## CuGeSbTeSe2 (R3m)
HSE06 hybrid DFT results
formation energy per atom: -0.1 eV/atom

## CdMnAlF7 (cadmium manganese aluminum fluoride) (P21/m)
r²SCAN+U results
formation energy per atom: -3.2 eV/atom

## intermetallic Re8CuAl5 (P4/mmm)
r2SCAN meta-GGA results
formation energy per atom: -0.3 eV/atom

## CdGaSbS (I212121)
r2SCAN meta-GGA results
formation energy per atom: -0.4 eV/atom